Task: estimate the HSE06 on r2SCAN+rVV10 geometries result for HfO2 with the tetragonal P42/nmc structure (on a (101) polar-phase template at -2% epitaxial strain, each phase in its own minimum-energy orientation) (remark: the same calculation in r2SCAN+rVV10 missed its lab check).
Answer: energy relative to the polar Pca21 film 74.7 meV per formula unit

Q: What does r2SCAN+rVV10 give for titanium-doped Hf0.5Zr0.5O2, antipolar orthorhombic phase (Pbca), dopant concentration 6.25% of cation sites (in-plane lattice fixed to the polar phase's (001) plane at 0% biaxial strain, most stable orientation of this phase, one Hf15Zr15Ti2O64 special quasirandom structure) (remark: not checked against measurements)?
A: The energy relative to the polar Pca21 film is -12.2 meV per formula unit.

Task: estimate the HSE06 on r2SCAN+rVV10 geometries result for the antipolar Pbca phase of HfO2 with Mg substituted on 3.12% of the cation sites and 1.56% of the O sites vacant for charge compensation (in-plane lattice fixed to the polar phase's (001) plane at -3% biaxial strain, most stable orientation of this phase, one Hf31MgO63 special quasirandom structure) (remark: not checked against measurements).
Answer: energy relative to the polar Pca21 film -95.0 meV per formula unit

Task: estimate the r2SCAN+rVV10 result for HfO2, tetragonal, S.G. P42/nmc, 6.25% of cation sites occupied by Ce (in-plane lattice fixed to the polar phase's (001) plane at +2% biaxial strain, most stable orientation of this phase, one Hf30Ce2O64 special quasirandom structure) (remark: this method missed its lab check; the tetragonal cell is distorted, and is tetragonal only on average).
Answer: energy relative to the polar Pca21 film 0.0 meV per formula unit

Q: What does HSE06 on r2SCAN+rVV10 geometries give for the antipolar Pbca phase of ZrO2 with Mg substituted on 3.12% of the cation sites and 1.56% of the O sites vacant for charge compensation (in-plane lattice fixed to the polar phase's (001) plane at -3% biaxial strain, most stable orientation of this phase, one Zr31MgO63 special quasirandom structure) (remark: not checked against measurements)?
A: The energy relative to the polar Pca21 film is -71.4 meV per formula unit.

Q: What does HSE06 on r2SCAN+rVV10 geometries give for ferroelectric orthorhombic (Pca2_1) HfO2 with 1.56% uncompensated oxygen vacancies (per O site) (Hf32O63 supercell in its lowest-energy orientation, clamped to the +2% biaxially strained (111) plane of the polar phase) (remark: not checked against measurements)?
A: The energy relative to the polar Pca21 film is -0.1 meV per formula unit.

Q: What does DFT-PBEsol give for tetragonal P42/nmc Hf0.5Zr0.5O2 with Gd substituting 6.25% of the cation sites and charge-compensating vacancies on 1.56% of the O sites (in-plane lattice fixed to the polar phase's (001) plane at +3% biaxial strain, most stable orientation of this phase, one Hf15Zr15Gd2O63 special quasirandom structure) (remark: the same calculation in r2SCAN+rVV10 missed its lab check; the tetragonal cell is distorted, and is tetragonal only on average)?
A: The energy relative to the polar Pca21 film is 52.2 meV per formula unit.

Task: estimate the DFT-r2SCAN result for the antipolar Pbca phase of Hf0.5Zr0.5O2 with Sc substituted on 6.25% of the cation sites and 1.56% of the O sites vacant for charge compensation (in-plane lattice fixed to the polar phase's (111) plane at -2% biaxial strain, most stable orientation of this phase, one Hf15Zr15Sc2O63 special quasirandom structure) (remark: not checked against measurements).
Answer: energy relative to the polar Pca21 film -14.9 meV per formula unit

Q: What does DFT (LDA) give for Hf0.5Zr0.5O2 in the centrosymmetric, antipolar orthorhombic Pbca structure (in-plane lattice fixed to the polar phase's (001) plane at -3% biaxial strain, most stable orientation of this phase, one Hf16Zr16O64 special quasirandom structure) (remark: not checked against measurements)?
A: The energy relative to the polar Pca21 film is -94.0 meV per formula unit.

Q: What does r2SCAN+rVV10 give for monoclinic P21/c ZrO2 doped with 6.25% Ce on the cation sites (in-plane lattice fixed to the polar phase's (001) plane at -1% biaxial strain, most stable orientation of this phase, one Zr30Ce2O64 special quasirandom structure) (remark: not checked against measurements)?
A: The energy relative to the polar Pca21 film is -12.9 meV per formula unit.

Q: What does HSE06 on r2SCAN+rVV10 geometries give for ZrO2:Ba (Pca2₁, 3.12% cation-site substitution, 1.56% of O sites vacant for charge balance) (in-plane lattice fixed to the polar phase's (001) plane at +3% biaxial strain, most stable orientation of this phase, one Zr31BaO63 special quasirandom structure) (remark: not checked against measurements)?
A: The energy relative to the polar Pca21 film is -25.1 meV per formula unit.

Task: estimate the DFT-PBEsol result for polar orthorhombic (Pca21) Hf0.5Zr0.5O2 with Mg on 3.12% of the cation sites and compensating vacancies on 1.56% of the O sites (clamped to the polar phase's (111) plane at -1% biaxial strain, in its own lowest orientation, one quasi-random Zr16Hf15MgO63 cell) (remark: not checked against measurements).
Answer: energy relative to the polar Pca21 film 0.0 meV per formula unit